According to r²SCAN, Y3InN2 [P63/mmc, No. 194] has a total magnetic moment per atom of 0.00 μ_B/atom.

According to r²SCAN, HfNiBi [F-43m] has a crystallographic density Dx of 12.35 g cm⁻³, a decomposition energy ΔEd (compound minus competing phases) of 158 meV/atom, a cohesive energy of 4.67 eV per atom and a DOS at the Fermi level of 0.56 per eV per atom.